First-principles data

When the (0001) surface plane of Pt₂Ti₄N₃ (P3̄m1) is calculated with RPBE (remark: on (0001), O next to Pt, H to Pt and Ti), the energy of H2O's fragments side by side in RPBE is 1.12 eV.

We ran RPBE on the (0001) surface plane of Ti₆N₇ (P3̄m1) (remark: on (0001), O next to Ti, H to N) and found that its energy of H2O's fragments side by side in RPBE is -0.83 eV.

We ran RPBE on the (0 0 1) surface plane of Ta₃Nb₄B₄C₄ (Immm) (remark: on (001), O next to Nb, H to C) and found that its energy of H2O's fragments side by side in RPBE is 0.14 eV.